First-principles data

Crystal	Space group	System	Functional	Remark	Result
SiS<sub>2</sub> (silicon disulfide)	Pa-3, cubic	-	r2SCAN	doubtful: it includes the strain energy of another functional's geometry	energy relative to the I-42d structure 560.8 meV/atom
SbTe4	P4/mcc	+2.4% biaxial strain in the (001) plane, other dimensions held	PET-OMat-S (machine-learned potential)	-	energy relative to the unstrained cell 7.369 meV/atom; mean in-plane stress, positive in tension 1.158 GPa
PbSi	I-4m2, tetragonal	-	PBE	-	volume 24.7 Å³ per atom
Co<sub>15</sub>Y<sub>5</sub>C<sub>4</sub>	P4/mmm, tetragonal	-	PBE	-	lattice constant a 3.903 Å; lattice constant c 19.35 Å